Calculated properties

isolated niobium adatom supported on monolayer hexagonal BN / r2SCAN+rVV10 / distance to the nearest N atom (at its lowest site): 2.34 Å / height above the clean surface's outermost atom (at its lowest site): 2.43 Å / Bader charge (at its lowest site): 0.22 e / magnitude of its Hirshfeld spin moment (at its lowest site): 4.31 μB